the Ti-Co compound Ti3Co (No. 44) was studied in PBEsol, where its N(E) within ~0.2 eV of EF equals 1.157 states/eV per atom, its ⟨vF⟩ equals 1.780 10⁵ m/s, its Voigt–Reuss–Hill shear modulus equals 33.06 GPa, its Hill-averaged Young's modulus equals 91.47 GPa, its VRH Poisson's ratio equals 0.383 and its polycrystalline longitudinal sound velocity equals 5.554 km/s.

Ir_Rh (site 1 of 2) in RhSi3As2 (No. 1) (1 in 6) was studied in evGW0@r2SCAN, where its calculated max. energy gap near EF equals 1.032 eV and its calculated occupied-unoccupied gap equals 1.032 eV.

V_F[0] (site 1 of 3) in a sheet of In3SeF7 (33-atom cell) was studied in WC (remark: doubtful), where its net magnetic moment of the simulation cell (spin only) equals 0.500 μB and its max. atomic spin moment ms equals 0.042 μB.

A (100)-oriented surface of Fe2Co5Si (iron cobalt silicide) (No. 55) (12.0 Å film) was studied in r2SCAN+rVV10, where its N(E) within ~0.2 eV of EF equals 0.580 states/eV per atom, its spin polarization near the Fermi level equals -41.61 % and its max. atomic spin moment ms equals 3.222 μB.

Nb_Zr (next to 4 S and 2 Se) in ZrSSe (No. 6) (1 in 8) was studied in MACE-MPA-0+D3(BJ) (machine-learned potential), where its substitutional energy equals 1.92 eV.

Within BEEF-vdW, karelianite (V2O3) is found to have a magnetic moment of 0.80 μB/atom.

V_Rb[0] in RbLiCl2 (rubidium lithium chloride) (No. 129) (32-atom cell, from the pure elements) was studied in r²SCAN, where its E_form equals 5.73 eV.

In_Sn (site 2 of 2) in Ag2Sn3Se8 (silver tin selenide) (No. 12) (1 in 6) was studied in rev-vdW-DF2, where its calculated occupied-unoccupied gap equals 0.000 eV.

Within r²SCAN, the Ti-Co-Al compound TiCoAl (No. 63) is found to have a N(E) within ~0.2 eV of EF of 0.604 states/eV per atom.

Within r²SCAN, a neutral Zn vacancy (next to 4 Ir and 8 Zn) in Ir2CuZn5 (I4/mmm) (32-atom cell) is found to have a mean outward displacement of first-shell atoms from the defect site of -0.041 angstrom and a greatest distance moved by any host atom of 0.104 angstrom.

An atomically thin sheet of O3-NiO2 (2 layers) was studied in HSE06+D3, where its average nearest-neighbor distance equals 1.846 angstrom, its height difference Δz between the highest and lowest atoms equals 6.470 angstrom and its avg. interlayer spacing equals 4.601 angstrom.

A (001)-oriented surface of Nb (No. 66) (21.6 Å film) was studied in r²SCAN, where its N(E) within ~0.2 eV of EF equals 1.083 states/eV per atom.

Cd_Ti in B11 TiAu (1 in 16) was studied in WC, where its N(E) within ~0.4 eV of EF equals 0.711 states/eV per atom.

Within LDA, a neutral O vacancy (next to 3 Mg and 1 Sn) in Mg3CdSn2O8 (Imm2) (28-atom cell) is found to have a calculated max. energy gap near EF of 1.155 eV and a calculated occupied-unoccupied gap of 1.155 eV.

Within r²SCAN, a (100) surface slab of ScMnSi (scandium manganese silicide) (about 8 Å thick (on the ordered crystal's own axes), with Fe for the outermost Mn) is found to have a WF of 3.80 eV.

Within vdW-DF3-opt2, the (010) surface of Sc5AlN6 (Cmmm) (13.2 Å film) is found to have a VBM depth below vacuum of 3.63 eV.

Within HISS+SOC, Hg2Zn3S5 (mercury zinc sulfide) (No. 44) is found to have a calculated bandgap energy of 2.06 eV.

A (11-20)-oriented surface of La-Zr-Zn compound La2Zr3Zn2 (No. 160) (7.6 Å film) was studied in HSE06, where its WF equals 3.35 eV.

Within mBEEF, an atomically thin sheet of VS2 (vanadium sulfide) (No. 64) (2 layers) is found to have a magnetic moment of 0.33 μB/atom.

A (001)-oriented surface of Ti-Ta-W compound TiTa5W6 (No. 71) (6.8 Å film) was studied in EAM (force field), where its surface formation energy equals 2.29 J m⁻².

Within PBEsol, a (11-20)-oriented surface of TlCdSbBr6 (No. 149) (7.1 Å film) is found to have an EA of 3.77 eV.

Within r2SCAN+D3(BJ)-ATM, a neutral S vacancy in a sheet of Hf2SnS6 (36-atom cell) (remark: doubtful) is found to have a VBM depth below vacuum of 6.51 eV.

Within PET-OMat-S (machine-learned potential), V_Au[0] in Ta-Fe-Au compound TaFe4Au (No. 216) (24-atom cell, from the pure elements) is found to have an E_form of 2.47 eV.

the Ru-Ir-Ni compound Ru2Ir9Ni (No. 123) was studied in MS-PBEl, where its N(E) within ~0.4 eV of EF equals 0.954 states/eV per atom.